First-principles data

Within DD-PBE0 on HSE06 geometries, Ge on Al's site next to Ge on Al's site in α-Al2O3 (space group R-3c) (charge +1, spin 1/2, about C3 symmetry, nucleus: Al with 6 O at 1.83 to 2.01 Å, 3.7 Å from the atom with the most spin, mean of 3 alike) (remark: this charge is never the stable one) is found to have an e²qQ/h of ²⁷Al of 2.73 MHz and an atomic spin population (Voronoi partitioning) of 0.002 electrons.
The Li–Sc complex (LiAl–ScAl) in wurtzite aluminum nitride (charge -1, spin 1/2, about Cs symmetry, nucleus: Al with 4 N at 1.85 to 1.91 Å, 1.85 Å from the atom with the most spin, mean of 2 alike) was studied in PBEsol on HSE06 geometries, where its e²qQ/h of ²⁷Al equals 5.18 MHz and its atomic spin population (Voronoi partitioning) equals 0.000 electrons.
Within r2SCAN on HSE06 geometries, the Al–Sn complex (AlSi–SnSi) in alpha-quartz silica (charge +1, spin 1, about C1 symmetry, nucleus: Al with 4 O at 1.67 to 1.81 Å, part of the defect, 1.81 Å from the atom with the most spin) (remark: HSE06, which gave the structure, may spread the hole too far) is found to have an e²qQ/h of ²⁷Al of -13.8 MHz and an atomic spin population (Voronoi partitioning) of -0.021 electrons.
The Al–P complex (AlGe–PGe) in α-quartz germanium dioxide (charge +1, spin 1/2, about C1 symmetry, nucleus: Al with 4 O at 1.69 to 1.85 Å, part of the defect, 1.85 Å from the atom with the most spin) was studied in r2SCAN on HSE06 geometries (remark: HSE06, which gave the structure, may spread the hole too far; the sign means little, as η is near 1), where its e²qQ/h of ²⁷Al equals -12.0 MHz.